First-principles data

* cubic PdRb2H6 in Fm-3m, +1.6% [110] uniaxial strain, lateral dimensions fixed: DFT-PBEsol (remark: without LO-TO splitting) highest zone-center phonon 1948 cm-1
* cubic SnSr2 in Fm-3m: WC (remark: without LO-TO splitting) highest zone-center phonon 112 cm-1
* Ga5BN6 in P3m1: PET-OMAD-S (machine-learned potential) (remark: without LO-TO splitting) highest zone-center phonon 1100 cm-1
* tetragonal AgAu6 in P4/mmm: DFT-PBEsol (remark: without LO-TO splitting) highest zone-center phonon 164 cm-1